TaNbO5 (Pm), at 10 GPa
functional: GW (G0W0 from PBE)
theoretical min. direct gap: 4.540 eV

Ta5Ru (C2/m, #12), biaxially strained by -1.5% in the (001) plane
functional: MACE-MPA-0 (machine-learned potential)
V/N: 17 Å³/atom

Ba3FeSn2O9 (P-3m1)
functional: sX-LDA
largest atomic spin magnetic moment: 4.477 μ_B

Al2NP (R3m, #160), biaxially strained by +1.6% in the (10-10) plane
functional: PET-MAD-S 1.6+D3(BJ) (machine-learned potential)
V/N: 15 Å³/atom

Gd6GeTe3Se2 (C2/m, #12)
functional: MACE-MPA-0 (machine-learned potential)
remark: not the ground state
K_0: 58 GPa

Co5Al4 (I4/mmm, #139), biaxially strained by -1.5% in the (001) plane
functional: MEAM (force field)
ΔE vs. the undeformed cell: 4.400 meV atom⁻¹
mean in-plane normal stress in the tension-positive convention: -3.819 GPa

TaW2Mo5 (P4_2/mmc, #131)
functional: PET-OMat-S (machine-learned potential)
polycrystalline shear wave velocity: 2.952 km s⁻¹
Debye characteristic temperature from elastic data: 388.6 K

NaSrHfNbO6 (F-43m, #216), biaxially strained by +2% in the (001) plane
functional: DFT-PBEsol
V/N: 13 Å³/atom